First-principles data

Crystal & Case & Method & Remark & Average Mg nearest-neighbor distance [angstrom] & Shift of Mg away from its nominal lattice site [angstrom] & M$_{tot}$ per dopant [μ_B] & Average nearest-neighbor distance of the replaced atom in the undoped crystal [angstrom] \\
\hline
cubic SiC (3C, F-43m) with 6.25% of the silicon atoms replaced by magnesium (3.0×10²¹ cm⁻³) & periodic dopant array, charge state q = 0, cell fixed to the undoped r2SCAN lattice, local symmetry -43m & r²SCAN & not checked against measurements & 2.095 & 0.00 & 2 & 1.887 \\